Compound; Case; Theory; Remark; Bader charge on H [e]; Approximate partial atomic volume of hydrogen [Å^3]; Largest shift in a host atom's position (one nitrogen atom) [Å]
added hydrogen atom in amorphous Ta4N5; single cell, lowest-energy site, Ta neighbors at 2.01, 2.24 and 2.31 Å; r2SCAN; a learned potential made the glass; -0.55; -1.1; 0.19